Computed values

compound, symmetry, case, theory, remark, result
"cleavage of the Ga–O bond in the Ga(OH)2(H2O)–OZn(OH)(H2O)2 cluster (a model of In, Ga, Zn or Sn oxide, e.g. IGZO or ITO) by aqueous H3PO4", -, "3 further explicit waters, etchant at 1 mol/L, a path on which the metal first binds the new group", LC-ωPBE-D3(BJ)/SMD//B3LYP-D4, "this method missed its lab check; the change with temperature is unreliable; the metal has fewer neighbors than in many solids, so may react far more easily than its film; the metal may hold too few waters; ωB97M-V's barriers on metals are below measured ones; forms with a further bridge, which can be much lower, were left out", decadic logarithm of the Eyring–Polanyi rate per bond in s⁻¹ at 80 °C with etchant at 1 mol dm⁻³ 5.6; decadic logarithm of the Eyring–Polanyi rate per bond in s⁻¹ at 160 °C with etchant at 1 mol dm⁻³ 6.9
"HCl-treated amorphous InGaZnO4 (bare before treatment, 1.7 HCl/nm² adsorbed)", -, "removal of one surface atom as H2O(g), 1.16 nm² cell", RPBE//r²SCAN+rVV10, "not checked against measurements; a rebuilt layer, which a real surface needn't reach; an upper bound; one patch of a glass that a learned potential made", "ΔE_rem (minimum over sites found, any ligands supplied by the surface) 1.60 eV"
amorphous gallium zinc oxide with an atomic Ga:Zn ratio of 5:1, -, "H atom (neighbours Ga at 2.02 Å (which has 4 O); nearest O at 1.88 and 2.27 Å) with the most spin in its sphere at interstitial H (charge 0; as H on metal; nearest metals Ga at 2.0 Å, Ga at 2.4 Å, Ga at 2.9 Å, Ga at 3.0 Å and Ga at 3.0 Å)", LAK on r²SCAN geometries, a learned potential made the glass; this form is never the stable one in HSE06, A_iso(¹H) 1157 MHz; A_min(¹H) (hyperfine principal value of smallest magnitude) 1148 MHz; ¹H A-tensor principal value (middle by absolute value) 1157 MHz; principal ¹H hyperfine coupling constant of greatest magnitude 1165 MHz
β-Si3N4, -, "oxygen on the nitrogen site, 2c (on the threefold axis) N site, charge -1, no free-carrier scattering, 1e20 defects/cm³, averaged over directions", HSE06 (partly with r²SCAN force constants) + T-matrix and Boltzmann transport, the same calculation in r2SCAN missed its lab check on dopants that give free carriers; this method makes the pure crystal's conductivity far too high, lattice thermal conductivity at 300 K with defect scattering from the mass difference only 203 W m⁻¹ K⁻¹
In on Sn's site beside a vacancy of S in free-standing monolayer 1T-SnS2, -, -, r²SCAN+rVV10, not checked against measurements, "complex binding energy (neutral defects, > 0 is attractive) 1.49 eV"
gaseous SnMe(OMe)3, -, name: trimethoxo(methyl)tin, binary-encounter-Bethe (BEB) theory on Hartree-Fock orbitals with an ωB97M-V threshold, not checked against measurements, electron-impact TICS at 10 eV 0.0434 Å²; electron-impact TICS at 12 eV 0.657 Å²; electron-impact TICS at 15 eV 2.14 Å²; electron-impact TICS at 20 eV 5.88 Å²; electron-impact TICS at 30 eV 12.1 Å²; electron-impact TICS at 50 eV 17.7 Å²
diamond-cubic Ge, Fd-3m, "vacancy of Ge, at the measured lattice, charge -3, spin 1/2, about C1 symmetry, nucleus: Ge with 4 Ge at 2.46 to 2.51 Å, 5.68 Å from the atom with the most spin", PBEsol on HSE06 geometries, probably depends on the cell's size; sensitive to the k-mesh; the isotropic part lacks core polarization, isotropic hyperfine coupling A_iso of the ⁷³Ge nucleus -4.22 MHz; ⁷³Ge axial hyperfine parameter b (defined by A∥ = a + 2b) -1.04 MHz
"(2×1) Si(100) with H on every dimer atom, one each, after 3.4 nm⁻² of the H is displaced by Cl", -, 1.18 nm² cell, rev-vdW-DF2//r²SCAN+rVV10, r2SCAN+rVV10 missed its lab check on level shifts, "vacuum potential energy step change from the unmodified surface, relative to the deep-slab potential 0.66 eV"
CuAl2, "I4/mcm, #140", "suspended 0.8 nm diameter [110]-oriented nanowire, 30 atoms per repeat, as Al20Cu10", r2SCAN meta-GGA, not checked against measurements, "energy ΔE above the bulk crystalline phase (T = 0 K) 0.639 eV atom⁻¹; energy relative to bulk, normalised to the nominal surface area (T = 0 K) 1.43 J/m^2"
one adsorbed Cu atom on a (111)-oriented Rh substrate compressed by 1.5% along both in-plane directions, -, -, transition-state theory on RPBE with PBEsol's prefactor, not checked against measurements, single-path hopping rate in the most favorable direction at 25 °C 4.6e+10 s⁻¹; single-path hopping rate in the most favorable direction at 100 °C 9.8e+10 s⁻¹
vacuum-separated ZrO2 (010) slab containing 6 cation planes and constructed from the non-centrosymmetric orthorhombic structure (space group Pca2_1), -, "polar axis c, with 2 H2O taken up on each face per 27 Å² cell", HSE06 on r²SCAN+rVV10 geometries, not checked against measurements; sensitive to the arrangement of H; the k-mesh can miss a band edge, "electron affinity from the bulk CBM, averaged over both surfaces 2.49 eV"
Al2O3-covered Al0.25Ga0.75N(0001), -, N atom (bonded to 4 Ga at 1.93 to 1.95 Å; 1.5 Å into the Al0.25Ga0.75N from the interface at the Ga face (0001) of Al0.25Ga0.75N) in a stack, PBEsol ΔSCF on HSE06 geometries, atoms' shifts narrowly missed their lab check; one small model of the interface; the glass has partly ordered, N 1s binding energy shift relative to the average inside the Al0.25Ga0.75N layer 0.14 eV; initial-state contribution to the N 1s core-level shift relative to the mean line inside the Al0.25Ga0.75N 0.15 eV; final-state part of the N 1s CLS (vs. Al0.25Ga0.75N interior mean) -0.01 eV
MoIr3, "P63/mmc, #194", -, RPBE, not checked against measurements, spin-summed Fermi surface area 32.7 Å⁻²; ⟨vF⟩ 5.34 ×10⁵ m/s; density of states at the Fermi level 0.622 states/(eV atom)
shorted metal-ferroelectric-metal structure of Pca2_1 Hf0.5Zr0.5O2(111) with Ru(0001) as top and bottom electrodes, -, "6 cation planes thick, ordered alloy, hcp Ru strained to fit the film, abrupt single-domain model, polarization counted from cubic fluorite, with 1/2 O removed and 1/2 F added for each outermost cation at its top interface, polarized away from the top interface", r²SCAN+rVV10, not checked against measurements; includes any change in the interface's reconstruction, "energy change from the stoichiometric interface (relative to O2 and F2 at 0 K, uncorrected) -0.12 eV per O replaced"
quartz (SiO2), "P3221, #154", "fluorine interstitial next to aluminum on the silicon site, charge -1, spin 1/2, about C1 symmetry, nucleus: Al with 4 O at 1.70 to 1.83 Å, part of the defect, 1.83 Å from the atom with the most spin", HSE06 hybrid DFT, -, aluminum-27 nuclear quadrupole coupling eQV_zz/h 11.8 MHz; asymmetry parameter η 0.32; net unpaired spin inside the atomic Voronoi polyhedron -0.002 electrons; integrated s spin density inside the atomic PAW sphere -0.001 electrons; Np↑ − Np↓ in the atom's PAW sphere -0.002 electrons
B solute at the Σ9(221)[1-10] STGB in fcc Ir, -, one solute atom per 0.89 nm², r2SCAN meta-GGA, only its sign was checked against measurements, "Rice-Wang change in work of separation per solute atom, solute at its most stable site on either fracture surface (negative if embrittling) 0.00 eV; W_sep(segregated) − W_sep(clean), solute at the lowest-energy site on either fracture surface 0.00 J/m^2"
gas-phase dissociation GaMe(OH)2 → Ga(OH)2 + CH3, -, -, CCSD(T)//ωB97X-D3(BJ), not checked against measurements, dissociation energy at 0 K 3.30 eV
interstitial H in amorphous In-Ga-Zn-O with an In:Ga:Zn atomic ratio of 1:1:2, -, "162-atom sample no. 6, Fermi level at the conduction band minimum, against ½H2", HISS, a learned potential made the glass; not checked against measurements; includes a lasting rearrangement of the glass, "most-stable-site formation energy (charge -1, OH plus two adjacent trapped electrons) -0.28 eV"
amorphous In-Ga-Zn-O (In:Ga:Zn = 5:1:3), -, "O atom (bonded to 3 In; 3.02 Å from the defect) at an O vacancy (charge +2; the missing O was bonded to 3 In and 1 Zn; nearest metals In at 2.3 Å, In at 2.3 Å, Zn at 2.6 Å, In at 2.6 Å and In at 3.7 Å)", r2SCAN meta-GGA, "not checked against measurements; a learned potential made the glass; without the cell's charged background, about 0.2 eV higher per unit of positive charge; with the core hole its sign may differ", "initial-state O 1s binding energy relative to the average for oxygen in the defect-free film -0.24 eV; ΔEB(O 1s, initial state) with respect to the same site in the defect-free cell 0.15 eV"
"Co (0001), bare", -, "reaction [C6H5N]H* + Ru(EtCp)2 → [C6H5N]Ru(EtCp)* + EtCpH (Ru(EtCp)2 = bis(ethylcyclopentadienyl)ruthenium) at a full inhibitor layer of aniline (bound by aniline → C6H6N* + ½ H2; 2.0 per nm²), 1.47 nm² cell, gas at 10 Pa", transition-state theory on optB88-vdW//r²SCAN+rVV10, not checked against measurements; with estimated vibrations, "log₁₀ of the net reaction rate per surface site (s⁻¹) at 150 °C, side reactions ignored -15.3; log₁₀ of the net reaction rate per surface site (s⁻¹) at 250 °C, side reactions ignored -12.4; log₁₀ of the net reaction rate per surface site (s⁻¹) at 350 °C, side reactions ignored -10.6"
"interstitial Al atom in amorphous hydrogenated silicon carbonitride, a-SiCN:H, containing 21 at.% H", -, "charge +1, Fermi level at mid-gap, mean over cells' lowest sites", r2SCAN meta-GGA, not checked against measurements; the glass is a bond-switching model; the guest binds to a flaw of the glass in some cells; the glass settled further in some cells, solution energy relative to bulk Al -1.64 eV; insertion energy relative to an isolated Al atom -5.23 eV
β-Ga2O3 (C2/m) with Ta on 2.5% of the Ga sites (9.5×10²⁰ cm⁻³), -, "periodic array of neutral dopants, site beside 6 O, at the undoped r2SCAN lattice, no spin-orbit coupling", r2SCAN meta-GGA, not checked against measurements, mean energy of the lowest majority-spin Ta d level in the conduction band (above the valence band edge) 3.37 eV; bottom of the lowest majority-spin Ta d level in the conduction band (above the valence band edge) 3.36 eV; top of the lowest majority-spin Ta d level in the conduction band (above the valence band edge) 3.43 eV; lowest majority-spin Ta d-level occupancy in the CB 100 %; share on Ta of the lowest majority-spin Ta d level in the conduction band 74 %
AlSb, -, "hafnium on the aluminum site, with the pure elements as reservoirs", rev-vdW-DF2 with HSE06 band edges, not checked against measurements, defect formation enthalpy with the Fermi energy at midgap 1.66 eV; preferred defect charge q with the electron chemical potential at mid-gap 1 e
wurtzite AlN with B on 16.7% of the cation sites, -, "stress-free, one quasi-random Al40B8N48 cell, lowest unconstrained path found for polarization reversal in 48 formula units", r²SCAN+rVV10, -, cell volume per cation at the saddle point 19.47 Å³; ratio of lattice constants c/a at the transition state 1.625; calculated bandgap (at the transition state) 4.61 eV
wurtzite-structure GaN with 16.7% of its cation sites occupied by La, -, "(0001) film at +2% biaxial strain, one quasi-random Ga40La8N48 cell, uniform polarization reversal through the layered hexagonal structure", DFT-LDA, not checked against measurements, "ferroelectric switching barrier 387.0 meV per formula unit; ΔE between final and initial polarization states, E_final − E_initial, with dopants kept on their original sites 7.2 meV per formula unit; Psp (half the switching charge along c) 113.8 μC/cm2"
wurtzite ZnO with Li on 8.33% of the cation sites and B on 8.33% of the cation sites, -, "stress-free, one quasi-random Zn40Li4B4O48 cell, single domain", HSE06 hybrid DFT, not checked against measurements, "piezoelectric constant e33 1.24 C m⁻²; piezoelectric constant e31 -0.30 C m⁻²; piezoelectric constant e15 -0.35 C m⁻²; thin-film piezoelectric stress constant e31,f (clamped) -0.82 C m⁻²"
clean C54-TiSi2(001) with adsorbed HfCl4, -, "coverage 0.64 per nm², intact", r²SCAN+rVV10, "partly dissociated, with a bond stretched by over 18%; the thin slab distorts; the surface is metastable, as it has a lower form", d_min(Hf_ads-Ti_surf) 3.19 Å; d_min(Hf_ads-Si_surf) 2.61 Å; d_min(Cl_ads-Ti_surf) 2.44 Å; largest change in Hf-Cl bond length on adsorption 0.435 Å
gaseous PdCl2(PMe3), -, name: dichloro(trimethylphosphine)palladium, binary-encounter-Bethe (BEB) theory on Hartree-Fock orbitals with an ωB97M-V threshold, not checked against measurements; Hartree-Fock's electronic state may differ from DFT's, electron-impact TICS at 10 eV 0.175 Å²; electron-impact TICS at 12 eV 0.894 Å²; electron-impact TICS at 15 eV 3.11 Å²; electron-impact TICS at 20 eV 7.96 Å²; electron-impact TICS at 30 eV 15.1 Å²; electron-impact TICS at 50 eV 21.2 Å²
gas-phase dissociative ionization e⁻ + InH3(NHMe2) → InH3 + HNMe2⁺ + 2 e⁻, -, -, PBE0-D3(BJ)//ωB97X-D3(BJ), not checked against measurements, thermochemical threshold at 0 K 8.92 eV
bare GaAs(110), -, "C atom (in C6H18HfN3; bonded to 3 H and N; one of 6 alike) of the adsorbed product of the step Hf(NMe2)4 → Hf(NMe2)3* + NMe2*, coverage 0.74 per nm²", r²SCAN ΔSCF on r²SCAN+rVV10 geometries, "its lab check passed, but had no case like this; the product may have lower forms", binding energy Eb of the carbon 1s level with respect to the vacuum level of the surface without adsorbates (calibrated to one measured line) 290.65 eV
monoclinic HfO2, P21/c, "vacancy on O's site, fourfold O site, charge +2, no free-carrier scattering, 1e20 defects/cm³, averaged over directions", HSE06 (partly with r²SCAN force constants) + T-matrix and Boltzmann transport, the same calculation in r2SCAN missed its lab check on dopants that give free carriers; the defect's scattering is probably a little low; the host's anharmonic force constants fit less well than usual; a lower structure may have been missed; this charge state may not be the stable one, suppression of the phonon thermal conductivity at 300 K 23 %; defect contribution to the thermal resistivity at 300 K 23 m K/kW
ZnO, -, "sulfur on the oxygen site next to nitrogen on the oxygen site, charge -1", r2SCAN meta-GGA, "such values missed their lab check, which had only other elements", "initial-state Zn 2p core-level binding energy shift relative to the pristine crystal for an atom 3.6 Å from the defect center (higher value of 2 inequivalent site types at that distance) -0.30 eV; ΔEB(Zn 2p) w.r.t. perfect bulk (initial-state approx., 1 atom, 3.7 Å from defect center) 0.19 eV"